{"compound": "A-La2O3", "system": "substitutional Bi impurity at the La site (BiLa), charge 0, atom: O with 1 Bi at 2.20 Å and 3 La at 2.41 Å, 2.2 Å from the defect", "method": "r2SCAN ΔSCF", "remark": "such values missed their lab check", "O 1s core-level shift relative to the same site in the perfect crystal [eV]": 0.35, "O 1s binding energy minus its site-averaged value in the defect-free lattice [eV]": 0.48, "O 1s initial-state CLS vs. the equivalent site in defect-free bulk [eV]": 0.40, "final-state contribution to the O 1s core-level shift relative to the same site in the perfect crystal [eV]": -0.05}
{"compound": "amorphous mixed oxide of indium, gallium and zinc in the atomic proportions 1:4:1", "system": "Ga atom (bonded to 4 O at 1.79 to 1.87 Å), melt-quench model no. 4, without defects", "method": "r2SCAN with semicore states", "remark": "such values missed their lab check; a learned potential made the glass", "C_Q (e²qQ/h) of ⁷¹Ga [MHz]": -19.3}
{"compound": "TaN", "space_group": "Fm-3m, no. 225", "system": "free-standing 1.32 nm thick (100) film, decomposed using atomic-sphere projections, conduction along [011] at 300 K, film of 6 atomic planes", "method": "r²SCAN", "layer-resolved ballistic conductance fraction (layer 1 from the top, mixed Ta–N plane) [%]": 17.8, "layer-resolved ballistic conductance fraction (layer 2 from the top, mixed Ta–N plane) [%]": 18.2, "layer-resolved ballistic conductance fraction (layer 3 from the top, mixed Ta–N plane) [%]": 14.1, "layer-resolved ballistic conductance fraction (layer 4 from the top, mixed Ta–N plane) [%]": 14.1, "layer-resolved ballistic conductance fraction (layer 5 from the top, mixed Ta–N plane) [%]": 18.1, "layer-resolved ballistic conductance fraction (layer 6 from the top, mixed Ta–N plane) [%]": 17.7}
{"compound": "Cl/Al(111) at a coverage of 3.6 atoms/nm²", "system": "recoil ejection of AlCl from the surface, kick along the outward normal to the group fragment of 1 Al and 1 Cl as a whole with ligands that it shared with its neighbours, which has 8 Al-Al and 1 Cl-Al bonds to the surface and whose Al lies 3.55 Å below the highest atom, 0.83 nm² cell at 0 K", "method": "r2SCAN molecular dynamics", "remark": "this method missed its lab check on differences between elements' cohesive energies; the threshold for a recoil of one of its atoms alone could be quite different", "threshold energy for recoil ejection [eV]": 3.80, "ratio of the threshold recoil energy T_th to the fixed-atom removal energy E_rem": 1.05}